First-principles data

- tetragonal Cu3IrMn4 in P4mm: r2SCAN formation energy from the elements -0.1 eV per atom
- tetragonal BiW in P4/nmm: r²SCAN+rVV10 atomic volume 24 A^3/atom